Formula; Symmetry; Theory; Total magnetic moment without the Er 4f contribution [μB per formula unit]
monoclinic ErEuLiS3; C2/m; r2SCAN; 0.00